DFT results

- clean copper (111) surface, reaction [C5H7O2]* + HfCp2Cl2 → Cl* + [C5H7O2]Hf(C5H5)2Cl* (HfCp2Cl2 = dichlorobis(cyclopentadienyl)hafnium) at a full inhibitor layer of acetylacetone (enol) (bound by Hacac → C5H7O2* + ½ H2; 2.7 per nm²), 1.48 nm² surface unit cell: r2SCAN+rVV10 (remark: an unconfirmed saddle) Bader charge of the reacting Cu atom at the transition state 0.07 e, Bader charge of the reacting O atom at the transition state -1.25 e, Bader charge of the reacting Hf atom at the transition state 2.28 e, Bader charge of the reacting Cl atom at the transition state -0.66 e
- Cu2O(100) model of the Cu native oxide, with 5.6 bridging OH sites per nm², reaction [C6H6N]* + Hf(NMe2)4 → NMe2* + [C6H6N]Hf(NMe2)3 (Hf(NMe2)4 = tetrakis(dimethylamido)hafnium) at a full inhibitor layer of aniline (bound by aniline + OH* → C6H6N* + H2O; 4.2 per nm²), less one molecule per cell,, 1.43 nm² surface unit cell: r2SCAN+rVV10 (remark: an unconfirmed saddle) Bader charge of the reacting Cu atom at the transition state 0.43 e, Bader charge of the reacting Hf atom at the transition state 2.39 e